formula & space group & case & functional & result \\
\hline
BaIn$_{2}$O$_{4}$ & P2$_{1}$/m & - & evGW0@PBEsol & onset of strong absorption (10 per μm) 4.584 eV; reflectance at 589 nm 10.23 %; refractive index at 589 nm 1.941; extinction coefficient at 589 nm 0.000; refractive index at 193 nm 2.259; extinction coefficient at 193 nm 0.590 \\
Nb5Si3 & Fmmm & Sb substituting for Si (site 3 of 3), 1 in 12 & HSE06 hybrid DFT & substitution energy 2.71 eV \\
InSnSb & P3m1 & Pb$_{\mathrm{In}}$ center, 1/9 substitution & r2SCAN meta-GGA & lattice constant a 4.326 Å; lattice constant c 5.524 Å; mean distance from the doped site to its 6 nearest neighbours 3.189 Å; change in volume per atom 0.590 % \\
SbSe$_{2}$ & P$\bar{3}$m1 & 2D form, 2-layer slab & r2SCAN+D3(BJ) & work function 5.40 eV \\